Calculated properties

BaZn2F6 (space group P-31m), (10-11) surface, ending in F over F and Zn, from the bulk band edges by r2SCAN -> EA 2.5 eV
orthorhombic Ca$_{2}$Si, Na$_\text{Ca}$ center, site 4c at 0.02 0.25 0.18, in the growth that favours it most by r2SCAN with HSE06 band edges -> defect formation energy of the 0 charge state for E$_{F}$ at the valence band edge 0.86 eV, defect formation energy of the -1 charge state for E$_{F}$ at the valence band edge 0.87 eV
Sb2TeSe2 (space group R3m) by r2SCAN+rVV10 with HSE06 band edges -> p-type doping limit above the VBM -0.25 eV, n-type doping limit below the CBM 0.24 eV
SrSiAs$_{2}$O$_{8}$ (112) surface (space group C2/m), terminated by O over O and As, from the bulk band edges by HSE06 -> valence band maximum below the vacuum level 9.5 eV
Bi$_{2}$Si$_{3}$O$_{9}$ (space group P6$_{3}$/m), Bi$_\text{i}$ center, in the growth that favours it most by r2SCAN with HSE06 band edges (remark: further charges may be stable) -> formation energy (E$_{F}$ = E$_{g}$/2) 3.27 eV
ordered Hf$_{0.5}$Zr$_{0.5}$O$_{2}$ (space group Pc), Vac$_\text{O}$–F$_\text{O}$ complex, an ordered alloy by r2SCAN -> ε(+3/+2) − E$_{v}$ 2.82 eV, ε(+2/+1) − E$_{v}$ 2.92 eV, ε(+1/0) − E$_{v}$ 4.08 eV, ε(0/−3) − E$_{v}$ 4.29 eV
La2GeBrCl (space group P3m1) by r2SCAN+rVV10 -> atomic volume 31 Å3/atom
Al$_{5}$C$_{3}$N (space group P6$_{3}$mc), C$_\text{Al}$ center, site 2b at 1/3 2/3 0.08, in the growth that favours it most by r2SCAN with HSE06 band edges (remark: further charges may be stable) -> defect formation energy of the +1 charge state for E$_{F}$ at the valence band edge 1.84 eV, defect formation energy of the 0 charge state for E$_{F}$ at the valence band edge 3.44 eV